First-principles data

Calculations on fcc Cu(111) / ≈10 Å melt-quenched a-Ti3SiN4 / fcc Cu(111) (mean of 3 small samples, listed from the bottom up, close-packed rows parallel, the two leads aligned) with r2SCAN + Landauer transport (remark: this method missed its lab check on sharp joins of pure metals; a learned potential made the glass) yield an areal resistance of 5.39 fΩ m².
Calculations on the reaction Rh(CH2CHCH2)3(g) + 3/4 CH3CH2OH(g) → Rh(s) + 3 CH3CHCH2(g) + 3/4 CH2CO(g) with r2SCAN+rVV10//rev-vdW-DF2 (remark: this method missed its lab check, putting depositions too far uphill) yield an electronic contribution to the reaction energy of -0.15 eV, a Δ_rG at 200 °C, p_i = 1 bar for every gas of -2.10 eV, a Δ_rG at 300 °C, p_i = 1 bar for every gas of -2.47 eV and a Δ_rG at 400 °C, p_i = 1 bar for every gas of -2.84 eV.
Calculations on gas-phase negative ion formation via e⁻ + SiCl3(OSiH3) → SiCl2(OSiH3)⁻ + Cl with PBE0-D3(BJ)//ωB97X-D3(BJ) (remark: not checked against measurements) yield a thermochemical onset at 0 K of 2.15 eV.
With LAK on r2SCAN geometries, we obtain for an O atom (bonded to 1 In, 1 Ga and 2 Zn; 3.21 Å from the defect) at an O vacancy (charge +2; the missing O was bonded to 2 In, 1 Ga and 1 Zn; nearest metals Ga at 2.2 Å, In at 2.3 Å, In at 2.6 Å, Zn at 3.7 Å and Zn at 3.7 Å) in InGaZnO4 (amorphous, low density, 5.53 g/cm³) (remark: such values missed their lab check; a learned potential made the glass; includes a lasting rearrangement of the glass) an oxygen-17 quadrupolar coupling C_Q of -3.54 MHz.
With HSE06 ΔSCF on r2SCAN+rVV10 geometries, we obtain for a C atom (bonded to O and 2 C, and to O of the surface) of intact adsorbed acetylacetone (enol) on pristine (-111) facet of m-ZrO2 (at a coverage of 0.75/nm²) (remark: not checked against measurements; at best metastable, as a reacted form is lower) a ΔBE(C 1s) vs. C bound to O and 2 C in Hacac(g), with bonds of 1.31, 1.38 and 1.49 Å to heavy atoms of 0.09 eV.
Calculations on a rearranged form of bare C54-TiSi2(001), after adsorbing 15.3 H per nm² (1.57 nm² surface cell) with r2SCAN+rVV10 (remark: a rebuilt layer, which a real surface needn't reach) yield a mean net atomic charge (Bader) before modification, surface Ti that gains 3 added H neighbours of 1.25 e, a mean QTAIM (Bader) atomic charge of surface Ti in the modified surface, 3 added H attached of 1.28 e, a mean bond length before surface modification of the Ti–Si and Ti–Ti backbonds that stay unbroken (surface Ti that binds 3 of the added H atoms) of 2.633 angstrom and a ⟨d⟩ after modification (intact back bonds to Si and Ti, surface Ti with 3 added H) of 2.619 angstrom.
Calculations on a surface N atom (bonded to 3 Al, and to Hf of the adsorbate; level with the adsorbate-free surface's top heavy atom; one of 2 alike) beside intact adsorbed HfCl4 on clean AlN(10-10) (at a coverage of 1.08/nm²) with PBEsol ΔSCF on r2SCAN+rVV10 geometries (remark: its lab check passed, but had no case like this) yield a N 1s binding energy (referenced to the vacuum level of the adsorbate-free surface, calibrated to one measured line) of 401.64 eV and a N 1s binding energy shift relative to the substrate peak of 0.29 eV.
Calculations on an N atom (in N2; bonded to N, and to Ru of the surface) of reacted N2O (split into N2 (on Ru) and O (on Ru)) on pristine ruthenium (0001) substrate (at a coverage of 0.99/nm²) with r2SCAN ΔSCF on r2SCAN+rVV10 geometries (remark: other products may be lower) yield a N 1s core-level binding energy relative to E_F (calibrated against one experimental peak) of 400.35 eV.
With rev-vdW-DF2//r2SCAN+rVV10, we obtain for the reaction Si-H* + SiMe3(NMe2) → Si-SiMe3* + HNMe2 (SiMe3(NMe2) = (dimethylamino)trimethylsilane) on hydrogen-passivated Si0.5Ge0.5(100)-(2×1) surface with a single H on every dimer atom (1.22 nm² supercell) (remark: r2SCAN+rVV10 missed its lab check on barriers; one random arrangement of the alloy) an activation barrier from the adsorbed state of 1.14 eV and a transition-state energy referenced to the reactants at infinite separation of 0.69 eV.
Calculations on H interstitial close to the Si(001)/Si3N4 interface (0.5 Å into the Si from interface 1, bonded to 1 N at charge +1, bonded to 1 Si at charge -1, Fermi level at the VBM of Si, against H2 molecules) with r2SCAN (remark: one site in one model; its depth differs with its charge; not checked against measurements) yield a formation energy for a defect charge of +1 of -0.05 eV and a formation energy for a defect charge of -1 of 1.10 eV.
With r2SCAN, we obtain for (100) cleavage through a layer of substitutional In on Si sites in elemental silicon (Si) (No. 227) (1.69 In atoms/nm² (1 per 4 primitive in-plane cells), charge-neutral supercell, cleavage plane between atomic layers 1.36 Å apart, In in the crystal prior to cleavage) a Bader charge on In of 0.26 e, a minimum In-Si distance of 2.543 angstrom and an out-of-plane expansion at the sheet of 0.17 angstrom.
With PBEsol, we obtain for the (Be_In–V_In) defect complex in cubic diindium trioxide (in the lowest-lying minimum on its diffusion path) (remark: the pair may not be bound; a rival form or path lies close; not checked against measurements) a relaxation volume (charge state -4, electron reservoir at the VBM) of 4.0 Å³ and a defect relaxation volume in charge state -4 at E_F = E_CBM of -17.2 Å³.
Calculations on an adlayer of Cp on Si-terminated PtSi(011) (axes b < a < c) (surface cell area 1.58 nm²) with rev-vdW-DF2 yield a φ (coverage 0.6 nm⁻²) of 4.67 eV, an average net Bader charge on each adsorbate at 0.6 nm^-2 of -1.09 e, a φ (coverage 1.3 nm⁻²) of 4.39 eV, an average net Bader charge on each adsorbate at 1.3 nm^-2 of -1.14 e, a φ (coverage 1.9 nm⁻²) of 4.17 eV and an average net Bader charge on each adsorbate at 1.9 nm^-2 of -1.17 e.
With r2SCAN+rVV10//rev-vdW-DF2, we obtain for the reaction Ru(C6H6)(chd)* → Ru(C6H6)* + chd* on Al-terminated RuAl(100) (chd: 1,3-cyclohexadiene) (remark: the same calculation in rev-vdW-DF2 missed its lab check; a lower path, on which other bonds change too, may exist; a much lower path may exist; no saddle, and the path may rise further) an energy barrier of the proposed pathway from the adsorbed reactant of 3.66 eV and an E_a,app along the proposed path (gas-phase reactant as reference) of 2.98 eV.
Calculations on the vacancy-type Frank partial dislocation in germanium (Ge) (No. 227) (Burgers vector 1/3⟨111⟩, line along ⟨110⟩, fault plane (111), core structure: 5/7 ring, with every atom fourfold, dipole array with cores 17 Å apart) with r2SCAN (remark: this method missed its lab check; the cell has little or no gap, so it may not be converged; the structures' cores lie at unlike spacings) yield a ΔE_core per unit dislocation length, referenced to the core configuration most stable in r2SCAN of 0.057 eV/Å.
With transition-state theory on optB88-vdW//r2SCAN+rVV10, we obtain for the reaction [C2H3O2]* + MoOF4 → F* + [C2H3O2]MoOF3* at a full inhibitor layer of acetic acid (bound by AcOH → C2H3O2* + ½ H2; 7.4 per nm²) on clean (110) surface of tungsten (at a gas pressure of 10 Pa, in a 1.48 nm² simulation cell) (remark: not checked against measurements; a higher saddle may lie on the way; each molecule is taken to wait as the bound ion; from a constrained structure, not a true saddle; the adsorbed precursor is ionized, so this holds only at about one per cell; with estimated vibrations) a log10(k/s⁻¹) from the adsorbed state at 400 °C of -7.7.
Calculations on wurtzite Al0.67Sc0.33N alloyed with B at 16.7% of the cation sites (zero external stress, random alloy modelled by one Al24Sc16B8N48 SQS) with r2SCAN+rVV10 yield an average Born dynamical charge of Al transverse to the c axis of 2.64 e, a mean BEC of Al along c of 2.80 e, an average Born dynamical charge of Sc transverse to the c axis of 3.17 e, a mean BEC of Sc along c of 3.40 e, an average Born dynamical charge of B transverse to the c axis of 2.49 e and a mean BEC of B along c of 2.20 e.
With HSE06, we obtain for interstitial Co in 4H-SiC (P63mc) (in its lowest form at each charge) (remark: not checked against measurements) a change in defect formation energy at -1.5% volumetric strain under hydrostatic deformation, charge state +1, Fermi level at the VBM of 175 meV, a change in defect formation energy at +1.5% volumetric strain under hydrostatic deformation, charge state +1, Fermi level at the VBM of -168 meV, a change in defect formation energy at -2% biaxial strain in the (001) plane for charge state +1, with the Fermi level at the VBM of 601 meV, a change in defect formation energy at +2% biaxial strain in the (001) plane for charge state +1, with the Fermi level at the VBM of -375 meV, a formation energy change ΔE_form at the VBM for defect charge +1 (uniaxial stress ∥ [100], -1% strain) of 166 meV and a formation energy change ΔE_form at the VBM for defect charge +1 (uniaxial stress ∥ [100], +1% strain) of -61 meV.
With r2SCAN on HSE06 geometries, we obtain for the C_i defect in beta-trisilicon tetranitride (charge -1, spin 1/2, about Cs symmetry, nucleus: C with 1 N at 1.47 Å and 3 Si at 1.84 to 1.85 Å, part of the defect, 1.47 Å from the atom with the most spin) (remark: in a test radical the isotropic part was over 25% off the all-electron value) an isotropic HFCC for ¹³C of -14.8 MHz and a dipolar ¹³C hyperfine coupling constant T (A∥ = a_iso + 2T) of -2.47 MHz.
With r2SCAN, we obtain for trimolybdenum heptaantimonide (Mo3Sb7) (No. 229) (r2SCAN-relaxed structure) an average Fermi velocity of 2.53 ×10⁵ m/s.
With PBEsol + Boltzmann transport with a constant mean free path, we obtain for BaRhIn2 (No. 63) (r2SCAN-optimized geometry with lattice parameters a < c < b) (remark: the same calculation in r2SCAN missed its lab check) an ordinary Hall effect (OHE) coefficient in a weak a-axis magnetic field at 295 K (negative for electrons) of -4.44 ×10⁻¹⁰ m³/C, a normal Hall coefficient at 295 K (low field along b, negative for n-type conduction) of 2.30 ×10⁻¹⁰ m³/C, a normal Hall coefficient at 295 K in a weak magnetic field parallel to c (negative for n-type conduction) of 2.48 ×10⁻¹⁰ m³/C and a direction-averaged initial slope dρ_H/dB of the ordinary Hall resistivity at 295 K (negative if electron-like) of 0.115 ×10⁻¹⁰ m³/C.
With r2SCAN on r2SCAN+rVV10 geometries, we obtain for a surface Cu atom (bonded to 9 Cu, and to Br of the adsorbate; level with the adsorbate-free surface's top heavy atom; one of 4 alike) beside intact adsorbed TiBr4 on pristine copper (111) substrate (at a coverage of 1.14/nm²) a ground-state partial charge on Cu from Bader analysis of 0.08 e and a final-state Bader charge of Cu, including the core-hole charge of 0.58 e.
With optB88-vdW//rev-vdW-DF2, we obtain for SiH3Cl adsorbed on Ir(111) (remark: the same calculation in rev-vdW-DF2 missed its lab check; some starts fell apart, so it may be short-lived) a ΔE_ads (negative for stable adsorption) of -0.47 eV and a ΔE_form with SiH4, HCl and H2 gases as the energy reference of -1.26 eV.
Calculations on P substituting for Cu at the Σ5 (310)[001] symmetric tilt grain boundary in θ-CuAl2 (most stable site, one solute atom per 0.91 nm²) with r2SCAN yield a solute-to-nearest-Cu distance for the P solute of 2.31 angstrom, a solute-to-nearest-Al distance for the P solute of 2.35 angstrom, a Bader charge on the P solute atom of -2.24 e and a V_Vor(P solute) of 14.2 Å³.
Calculations on one extra K atom in organosilicate glass (SiCOH) with a 1:1 methyl:Si ratio (net charge +1, mean of the cells) with HSE06 on r2SCAN geometries (remark: not checked against measurements; the glass is a bond-switching model) yield an effective migration barrier over 10 Å, measured from the lowest site of 0.56 eV.
With LDA, we obtain for tetragonal (P42/nmc) ZrO2 co-doped with 6.25 at.% La and 6.25 at.% Nb (cation basis) (polar-phase (001) in-plane lattice, ε_∥ = 0%, this phase in its lowest-energy epitaxial orientation, single quasirandom Zr28La2Nb2O64 supercell) (remark: not checked against measurements) a smallest of the three pseudocubic lattice parameters of 5.052 angstrom, an intermediate pseudo-cubic cell parameter of 5.060 angstrom and a long-axis lattice parameter of the pseudocubic cell of 5.231 angstrom.
Calculations on the Sc_In defect in indium monophosphide (InP) (defect conc. 1E20/cm³, charge 0) with HSE06 (partly with r2SCAN force constants) + T-matrix and Boltzmann transport (remark: the same calculation in r2SCAN missed its lab check) yield an average inverse relaxation time for phonon-defect scattering at 0.5 THz of 0.063 ns⁻¹, an average inverse relaxation time for phonon-defect scattering at 1 THz of 1.3 ns⁻¹, an average inverse relaxation time for phonon-defect scattering at 1.5 THz of 10 ns⁻¹, an average inverse relaxation time for phonon-defect scattering at 2 THz of 28 ns⁻¹ and an average inverse relaxation time for phonon-defect scattering at 3 THz of 66 ns⁻¹.
Calculations on monolayer SnTe in the SnS structure (at +2% biaxial strain, uniform polarization reversal at fixed lattice, s is the path length over all atoms) with r2SCAN+rVV10 (remark: not checked against measurements) yield a metal polar displacement (armchair, s = 0.08 Å) of 0.27 angstrom, a metal polar displacement (armchair, s = 0.18 Å) of 0.22 angstrom, a metal polar displacement (armchair, s = 0.27 Å) of 0.15 angstrom, a metal polar displacement (armchair, s = 0.34 Å) of 0.09 angstrom and a metal polar displacement (armchair, s = 0.44 Å) of 0.00 angstrom.
Calculations on polar orthorhombic (Pca21) ZrO2 with Cr on 12.5% of the cation sites and compensating vacancies on 3.12% of the O sites (unstressed, one Zr28Cr4O62 SQS, uniform polarization inversion, SA-type oxygen displacement across the cation planes, Pbcm structure on the path) with LDA (remark: the same calculation in r2SCAN+rVV10 missed its lab check; includes an atom's hop to another site; real films switch at far lower fields) yield an intrinsic E_c from the steepest slope of the path (forward) of 20.8 MV/cm and an intrinsic E_c from the steepest slope of the path (backward) of 18.4 MV/cm.
With r2SCAN-D4//ωB97X-D3(BJ), we obtain for the gas-phase dissociative electron attachment e⁻ + RuFCl2 → RuCl2 + F⁻ (remark: not checked against measurements) a thermochemical onset at 0 K of 0.41 eV.
Calculations on amorphous Al2O3 with OH (rearranged, 7.2 HCl adsorbed per nm²) (1.11 nm² surface cell) with r2SCAN+rVV10 (remark: a rebuilt layer, which a real surface needn't reach; from a provisional projection; one patch of a glass that a learned potential made) yield a pre-modification mean ICOHP of the back bonds to O that survive, at surface Al that becomes bonded to 1 added Cl of -6.05 eV and a bond-averaged ICOHP for intact back bonds from surface Al with 1 added Cl to neighboring O, after modification of -5.41 eV.
Calculations on crystalline InGaZnO4 (R3m) at a substitutional Tl doping level of 1.4×10²¹/cm³ (In-site fraction 11.1%) (non-SOC calculation, crystal with distinct Ga and Zn layers, ordered array of charge-neutral dopants, undoped lattice constants from r2SCAN) with TASK on r2SCAN geometries (remark: the same calculation in HSE06 missed its lab check) yield a calculated energy gap change due to doping, between the band edges of host character of -0.227 eV.